Computed values

When AtFr<sub>2</sub>O<sub>6</sub>Rb<sub>3</sub> [C2/m, No. 12] is calculated with r²SCAN, the electron density-of-states effective mass is 0.57 m0, the conduction-band effective DOS at 300 K is 1.1e+19 cm⁻³, the spacing of the two lowest CBs is 2.75 eV, the m<sub>h</sub> is 8.7 m0, the valence-band density-of-states effective mass is 15 m0 and the hole effective density of states (Nv) at 300 K is 1.5e+21 cm⁻³.
When C<sub>14</sub>H<sub>20</sub>N<sub>2</sub>O<sub>3</sub>S [P-1, No. 2] is calculated with r²SCAN+rVV10, the electron density-of-states effective mass is 14 m0, the conduction-band effective DOS at 300 K is 1.3e+21 cm⁻³, the spacing of the two lowest CBs is 0.00 eV, the m<sub>h</sub> is 29 m0, the valence-band density-of-states effective mass is 12 m0 and the hole effective density of states (Nv) at 300 K is 1.1e+21 cm⁻³.
We ran r²SCAN+rVV10 on K<sub>2</sub>La<sub>2</sub>PaSe<sub>6</sub> [C2/m, No. 12] and found that its electron density-of-states effective mass is 5.1 m0, its conduction-band effective DOS at 300 K is 2.9e+20 cm⁻³, its gap to the next-higher conduction band in the same spin channel is 0.00 eV, its ΔE from CBM to opposite-spin CBM is 0.11 eV, its valence-band density-of-states effective mass is 13 m0 and its hole effective density of states (Nv) at 300 K is 1.2e+21 cm⁻³.
We ran r²SCAN on ClLa<sub>4</sub>O<sub>8</sub>P [Pmn2<sub>1</sub>, No. 31] and found that its electron density-of-states effective mass is 1.4 m0, its conduction-band effective DOS at 300 K is 4e+19 cm⁻³, its spacing of the two lowest CBs is 0.12 eV, its m<sub>h</sub> is 2.7 m0, its valence-band density-of-states effective mass is 2.9 m0 and its hole effective density of states (Nv) at 300 K is 1.2e+20 cm⁻³.
When α-FeO<sub>4</sub>S [Cmcm, No. 63] is calculated with r²SCAN+U, the electron density-of-states effective mass is 10 m0, the conduction-band effective DOS at 300 K is 8.2e+20 cm⁻³, the gap to the next-higher conduction band in the same spin channel is 0.04 eV, the m<sub>h</sub> is 10 m0, the valence-band density-of-states effective mass is 17 m0 and the hole effective density of states (Nv) at 300 K is 1.7e+21 cm⁻³.
When BaAuCmSe<sub>3</sub> [Cmcm, No. 63] is calculated with r²SCAN+rVV10, the electron density-of-states effective mass is 1.5 m0, the conduction-band effective DOS at 300 K is 4.5e+19 cm⁻³, the gap to the next-higher conduction band in the same spin channel is 0.00 eV, the m<sub>h</sub> is 0.69 m0, the valence-band density-of-states effective mass is 0.78 m0 and the hole effective density of states (Nv) at 300 K is 1.7e+19 cm⁻³.
We ran r²SCAN on F<sub>6</sub>Fr<sub>2</sub>Nb [C2/m, No. 12] and found that its electron density-of-states effective mass is 21 m0, its conduction-band effective DOS at 300 K is 2.5e+21 cm⁻³, its gap to the next-higher conduction band in the same spin channel is 0.00 eV, its ΔE from CBM to opposite-spin CBM is 0.44 eV, its m<sub>h</sub> is 49 m0 and its valence-band density-of-states effective mass is 18 m0.
We ran r²SCAN on ClCrLuO<sub>4</sub> [C2/m, No. 12] and found that its electron density-of-states effective mass is 3.0 m0, its conduction-band effective DOS at 300 K is 1.3e+20 cm⁻³, its spacing of the two lowest CBs is 0.08 eV, its m<sub>h</sub> is 1.4 m0, its valence-band density-of-states effective mass is 9.3 m0 and its hole effective density of states (Nv) at 300 K is 7.1e+20 cm⁻³.
We ran r²SCAN+U on O<sub>10</sub>UV<sub>3</sub> [P-1, No. 2] and found that its electron density-of-states effective mass is 9.5 m0, its conduction-band effective DOS at 300 K is 7.4e+20 cm⁻³, its gap to the next-higher conduction band in the same spin channel is 0.00 eV, its m<sub>h</sub> is 17 m0, its valence-band density-of-states effective mass is 14 m0 and its hole effective density of states (Nv) at 300 K is 1.3e+21 cm⁻³.
We ran r²SCAN+rVV10 on AtFr<sub>4</sub>O<sub>5</sub> [I4, No. 79] and found that its electron density-of-states effective mass is 4.6 m0, its conduction-band effective DOS at 300 K is 2.5e+20 cm⁻³, its gap to the next-higher conduction band in the same spin channel is 0.00 eV, its m<sub>h</sub> is 14 m0, its valence-band density-of-states effective mass is 12 m0 and its hole effective density of states (Nv) at 300 K is 1e+21 cm⁻³.
When RbPb2UBr8 [P2/m] is calculated with r²SCAN+U, the electron density-of-states effective mass is 1.1 m0, the conduction-band effective DOS at 300 K is 3e+19 cm⁻³, the gap to the next-higher conduction band in the same spin channel is 0.25 eV, the ΔE from CBM to opposite-spin CBM is 0.03 eV, the m<sub>h</sub> is 3.3 m0 and the valence-band density-of-states effective mass is 5.2 m0.
We ran r²SCAN+rVV10 on GdKSSe [R3m, No. 160] and found that its electron density-of-states effective mass is 1.6 m0, its conduction-band effective DOS at 300 K is 5.1e+19 cm⁻³, its gap to the next-higher conduction band in the same spin channel is 0.00 eV, its m<sub>h</sub> is 0.90 m0, its valence-band density-of-states effective mass is 1.7 m0 and its hole effective density of states (Nv) at 300 K is 5.6e+19 cm⁻³.